Computed values

According to DFT-r2SCAN, Sr2Fe2OS2F2 (space group I4/mmm) has an ab-plane hole mass of 3.5 m0.
According to r²SCAN+rVV10, Bi$_5$AuBa$_8$ (space group I$\bar{4}$) has an ab-plane hole mass of 0.89 m0 and an effective mass of holes in the c direction of 1.7 m0.
According to DFT-r2SCAN, RbGaH$_2$P$_2$O$_6$ (space group P6$_3$mc) has an ab-plane hole mass of 1.2 m0.
At the r²SCAN+rVV10 level, AlIn$_2$LaS$_6$ (space group C2/c) shows a hole effective mass at 12 degrees from the direction perpendicular to the bc plane of 0.84 m0, a hole effective mass along the b axis of 2.2 m0 and a hole effective mass at 12 degrees from the crystallographic c direction of 3.1 m0.
According to r²SCAN+U, MnCsHP$_3$O$_{10}$ (space group C2) has a hole effective mass along [100] of 3.4 m0 and a hole effective mass along the b axis of 3.4 m0.
According to r²SCAN+rVV10, C$_{28}$H$_{38}$Br$_2$Cu$_2$N$_2$P$_2$PtS$_2$ (space group P$\bar{1}$) has a hole effective mass at 14 degrees from the direction perpendicular to the bc plane of 1.8 m0 and a hole effective mass at 23° from [01$\bar{1}$] of 4.4 m0.
According to r²SCAN+rVV10, InLaSe$_2$ (space group Amm2) has a hole effective mass along [100] of 0.22 m0, a hole effective mass along the b axis of 0.37 m0 and an effective mass of holes in the c direction of 1.1 m0.
At the DFT-r2SCAN level, BaCu4TiO(PO4)4 (space group P4/nmm) shows an ab-plane hole mass of 15 m0 and an effective mass of holes in the c direction of 20 m0.
According to r²SCAN+U, MoCaF$_6$ (space group C2/m) has a hole effective mass perpendicular to the bc plane of 40 m0.
According to DFT-r2SCAN, Ti$_4$YLa$_3$O$_{14}$ (space group R$\bar{3}$m) has an ab-plane hole mass of 1.4 m0 and an effective mass of holes in the c direction of 1.4 m0.
At the r²SCAN+rVV10 level, Dy$_2$PrK$_3$Te$_6$ (space group C2/m) shows a hole effective mass along [100] of 0.38 m0, a hole effective mass along the b axis of 0.39 m0 and a hole effective mass perpendicular to the ab plane of 2.1 m0.
According to r²SCAN+rVV10, TbSeBr (space group Pmmn) has a hole effective mass along the b axis of 0.39 m0 and a hole effective mass along [100] of 0.62 m0.
According to DFT-r2SCAN, Pb3ZrTi2O9 (space group Pmm2) has a hole effective mass along the b axis of 0.43 m0, a hole effective mass along [100] of 0.53 m0 and an effective mass of holes in the c direction of 1.2 m0.
According to r²SCAN+rVV10, Pb$_2$I$_3$Br (space group P6$_3$mc) has an ab-plane hole mass of 3.9 m0 and an effective mass of holes in the c direction of 1.9 m0.
At the DFT-r2SCAN level, LaRb$_2$CsF$_6$ (space group C2/m) shows a hole effective mass at 3 degrees from the direction perpendicular to the bc plane of 2.5 m0, a hole effective mass at 3 degrees from the crystallographic c direction of 22 m0 and a hole effective mass along the b axis of 31 m0.
At the r²SCAN+rVV10 level, C$_3$H$_5$KN$_2$O$_5$ (space group Pnnm) shows a hole effective mass along [100] of 1.1 m0 and a hole effective mass along the b axis of 5.6 m0.